{"formula": "NiRhAs6", "sg": "C2/m", "xc": "DFT (r2SCAN)", "G-modulus [GPa]": 67.1, "Young's modulus [GPa]": 168, "Poisson's ratio (μ)": 0.25, "theoretical density [g cm⁻³]": 6.79, "incompressibility K [GPa]": 114, "universal anisotropic index": 0.07}
{"formula": "Mg6Ag10In", "sg": "P-31m", "xc": "DFT (r2SCAN)", "ħω_p (intraband, unscreened) [eV]": 6.77, "minimum unscreened ħω_p over polarizations [eV]": 6.68, "lowest bulk plasmon energy [eV]": 8.07, "plasmonic figure of merit −ε′/ε″ at 633 nm": 1.2, "α_s (opaque sample) [%]": 18, "visible light transmission (VLT) through a 10 nm film [%]": 27}
{"formula": "TlAlSiO4", "sg": "Pnma", "xc": "DFT (r2SCAN)", "electron effective mass along a [mₑ]": 0.43, "electron effective mass along c [mₑ]": 0.59, "electron mass parallel to the b-axis [mₑ]": 0.62}
{"formula": "FePd14Zn", "sg": "Amm2", "xc": "DFT (r2SCAN)", "saturation magnetic polarisation J_s [T]": 0.37, "spin polarisation P(E_F) [%]": -65}
{"formula": "LiCrSi2O6 pyroxene", "sg": "C2/c", "xc": "r2SCAN+U", "logarithmic volume derivative of the magnetic moment": 0.11, "incompressibility K [GPa]": 134}
{"formula": "TiPd2Cu", "sg": "Pmmn", "xc": "DFT (r2SCAN)", "closest Ti–Pd contact distance [Å]": 2.62, "closest Pd–Cu contact distance [Å]": 2.68}
{"formula": "PtCuAu", "sg": "Cmcm", "xc": "DFT (r2SCAN)", "optical dielectric constant (real part, 633 nm)": -9.8, "ε_2 at 633 nm": 19}
{"formula": "calcium fluoroberyllate (CaBeF4)", "sg": "I41/a", "xc": "hybrid DFT (HSE06)", "calculated minimum vertical gap between the valence and conduction bands [eV]": 10.49, "calculated E_g (with SOC) [eV]": 10.48}
{"formula": "Ba3RhZn", "sg": "Pmmn", "xc": "r2SCAN+rVV10", "heat of formation [eV per atom]": -0.2}
{"formula": "ScMn6Sn2Ge4", "sg": "P6/mmm", "xc": "DFT (r2SCAN)", "tin 5p occupation number per atom": 2.9, "occupied Sn 5p band centre relative to E_F [eV]": -3.33, "germanium 4s occupation number per atom": 1.5, "occupied Ge 4s band centre relative to E_F [eV]": -9.01, "germanium 4p occupation number per atom": 3.0, "occupied Ge 4p band centre relative to E_F [eV]": -3.64}
{"formula": "Ba3Sn4Bi4", "sg": "Immm", "xc": "r2SCAN+rVV10", "imaginary part of the dielectric constant due to interband transitions at 0.5 eV": 36, "imaginary part of the dielectric constant due to interband transitions at 0.75 eV": 25, "imaginary part of the dielectric constant due to interband transitions at 1 eV": 24, "imaginary part of the dielectric constant due to interband transitions at 1.25 eV": 23, "imaginary part of the dielectric constant due to interband transitions at 1.5 eV": 20, "imaginary part of the dielectric constant due to interband transitions at 2 eV": 23}
{"formula": "BaMgPd", "sg": "Pnma", "xc": "DFT (r2SCAN)", "optical dielectric constant (real part, 633 nm)": -5.4, "ε_2 at 633 nm": 10}
{"formula": "C10H6Cd2O10", "sg": "C2/c", "xc": "r2SCAN+rVV10", "elastic tensor component C46 [GPa]": 2.3}
{"formula": "Na2VAs2", "sg": "Ibam", "xc": "DFT (r2SCAN)", "net magnetization [μB per atom]": 0.0}
{"formula": "MgRh2Cu", "sg": "C2/m", "xc": "DFT (r2SCAN)", "closest Rh–Cu contact distance [Å]": 2.61, "closest Mg–Rh contact distance [Å]": 2.66}
{"formula": "CsBCl3", "sg": "Pnnm", "xc": "r2SCAN+rVV10", "electron effective mass along a [mₑ]": 0.70, "electron mass parallel to the b-axis [mₑ]": 0.76, "electron effective mass along c [mₑ]": 0.95}
{"formula": "KIF2", "sg": "R-3m", "xc": "r2SCAN+SOC", "SOC-induced valence-band spin splitting [meV]": 0.00, "VB spin-splitting coefficient α [eV Å]": 0.00, "conduction-band spin splitting [meV]": 0.00, "spin-splitting coefficient α_CB [eV Å]": 0.00}
{"formula": "Mg6AgAl2", "sg": "P-62m", "xc": "DFT (r2SCAN)", "⟨q_Bader⟩(Mg) [e]": 1.42, "⟨q_Bader⟩(Ag) [e]": -3.10, "⟨q_Bader⟩(Al) [e]": -2.70}
{"formula": "BaIn2As2", "sg": "P2/m", "xc": "r2SCAN+rVV10", "ratio of bulk modulus to shear modulus": 1.57, "longitudinal wave velocity [km/s]": 3.85, "shear wave velocity [km/s]": 2.26, "average sound velocity [km/s]": 2.50, "T_D [K]": 241, "minimum phonon thermal conductivity [W m-1 K-1]": 0.49}
{"formula": "Mg3Pt2AuGa3", "sg": "P-62m", "xc": "DFT (r2SCAN)", "reflectance at 450 nm [%]": 67, "reflectance at 550 nm [%]": 77, "reflectance at 633 nm [%]": 75, "reflectance at 650 nm [%]": 75}
{"formula": "K3LiMo2O8", "sg": "P-3m1", "xc": "DFT (r2SCAN)", "⟨q_Bader⟩(K) [e]": 0.87, "⟨q_Bader⟩(Li) [e]": 0.93, "⟨q_Bader⟩(Mo) [e]": 2.65, "⟨q_Bader⟩(O) [e]": -1.10}
{"formula": "Ti2CoAg", "sg": "P4/mmm", "xc": "DFT (r2SCAN)", "density of states at the Fermi level [per eV per atom]": 0.81}
{"formula": "MoNiPt6", "sg": "P4/mmm", "xc": "DFT (r2SCAN)", "logarithmic volume derivative of the magnetic moment": 3.08, "incompressibility K [GPa]": 258}
{"formula": "In2GaCrO6", "sg": "R3", "xc": "r2SCAN+U", "volume per atom [Å^3/atom]": 11}